DFT results

We ran r2SCAN on HSE06 geometries on a Ru_In center in c-In2O3 (charge +1, spin 1, on the In site with 6 O at a mean 2.18 Å, about Ci symmetry, nucleus: Ru with 6 O at 1.97 to 2.05 Å, part of the defect and with the most spin) (remark: transition-metal guests' couplings missed their lab check; the orbital term is left out, and may be large) and found that its ¹⁰¹Ru isotropic hyperfine constant is 80.2 MHz and its ¹⁰¹Ru anisotropic hyperfine constant b (A∥ = a + 2b) is -16.0 MHz.
We ran PBEsol (partly with r2SCAN force constants) + T-matrix and Boltzmann transport on a P_O center in m-HfO2 (threefold O site, charge -1, P relaxed off the site, no free-carrier scattering, 1e20 defects/cm³, averaged over directions) (remark: the same calculation in r2SCAN missed its lab check on dopants that give free carriers; the defect's scattering is probably a little low; the host's anharmonic force constants fit less well than usual) and found that its κ_lat(200 K) is 14.6 W/m-K, its κ_lat(400 K) is 7.87 W/m-K and its κ_lat(600 K) is 5.59 W/m-K.
We ran HSE06 hybrid DFT on an Ir_i center in β-Si3N4 (charge +1, spin 1, about S6 symmetry, nucleus: Si with 4 N at 1.72 to 1.76 Å, 3.47 Å from the atom with the most spin, mean of 6 alike) (remark: the isotropic part lacks core polarization) and found that its ²⁹Si isotropic hf coupling (Axx + Ayy + Azz)/3 is 1.83 MHz and its ²⁹Si anisotropic hyperfine parameter b (with A∥ = a + 2b) is -0.30 MHz.
When Ge on Al's site next to a vacancy of Al in alpha-Al2O3 [R-3c] (in its lowest form at each charge) is calculated with HSE06 hybrid DFT (remark: not checked against measurements), the ΔEf (q = -2, EF = E_VBM) at a hydrostatic volume change ΔV/V0 = -1.5% is 114 meV, the ΔEf (q = -2, EF = E_VBM) at a hydrostatic volume change ΔV/V0 = +1.5% is -125 meV, the ΔE_form (-2% biaxial strain, (001) plane, q = -2, EF at VBM) is -56 meV, the ΔE_form (+2% biaxial strain, (001) plane, q = -2, EF at VBM) is -468 meV, the strain-induced shift in formation energy for the lowest-energy defect orientation, uniaxial stress along [100], -1% strain, q = -2, EF = E_VBM is -6 meV and the strain-induced shift in formation energy for the lowest-energy defect orientation, uniaxial stress along [100], +1% strain, q = -2, EF = E_VBM is -80 meV.